Simulation summary

compound	space group	functional	remark	result
Pt(111) [Fm-3m]/AlGaN2(110) [Pmc21] [wurtzite (10-10)], coincidence cell 2	-	r2SCAN+rVV10 with HSE06 band edges	this method failed a lab check: a barrier's change between two metals on one substrate	n-type SBH 2.49 eV; p-type SBH 1.90 eV
YHf8Al3	P4/mmm	r2SCAN	-	formation energy from the elements -0.19 eV/atom
PbY2SnTa2O12	P2/c	r2SCAN	-	mass density 7.77 g/cm3; signed distance to the hull of all other phases (positive above) 15 meV per atom; E_coh 6.41 eV/atom
Ti2C(100) [Fd-3m]/MgO(100) [Fm-3m]	-	r2SCAN+rVV10 with HSE06 band edges	this method failed a lab check: a barrier's change between two metals on one substrate	n-type SBH 1.88 eV; p-type SBH 4.81 eV
Fm-3m Ca(111) on Pbcn W2C(101)	-	r2SCAN+rVV10	-	work of separation 2.62 J/m^2; minimum atom–atom distance between film and substrate 2.45 Å; work function of Ca minus that of W2C -1.25 eV
LaZn(111) [Pm-3m]/AlN(0001)A [P63mc] stack, coincidence cell 2	-	r2SCAN+rVV10	this method failed a lab check: work of separation	work of separation 3.00 J/m^2
Sn7GeO16	Immm	r2SCAN	-	bulk modulus B0 210 GPa
SrF2(110) [Fm-3m]/MoS2(0001) [P63/mmc] interface, coincidence cell 2	-	r2SCAN+rVV10 with HSE06 band edges	-	VBO (SrF2 relative to MoS2) -3.06 eV; CBO (SrF2 relative to MoS2) 4.56 eV
Cr(110) [Im-3m]/GaSb(110) [F-43m] stack	-	r2SCAN+rVV10	-	minimum atom–atom distance between film and substrate 2.52 Å; interface dipole potential step ΔV 0.264 eV
Fm-3m NaBr(100) on R-3m KDyS2(0001), fit 2	-	r2SCAN+rVV10	-	work of separation 0.317 J/m^2; minimum atom–atom distance between film and substrate 2.82 Å; interface dipole potential step ΔV 2.13 eV
amorphous CaZrO3 on 4H-SiC	-	r2SCAN	a learned potential made the glass	density of the insulating layer 4.05 g/cm3; gate dielectric optical permittivity ε_opt 3.63
SrTiO3(100) [Pm-3m]/AlInP2(100) [P-4m2] [zincblende (110)] stack, coincidence cell 3	-	r2SCAN+rVV10	-	work of separation 1.04 J/m^2; minimum atom–atom distance between film and substrate 1.77 Å; interface dipole potential step ΔV -3.53 eV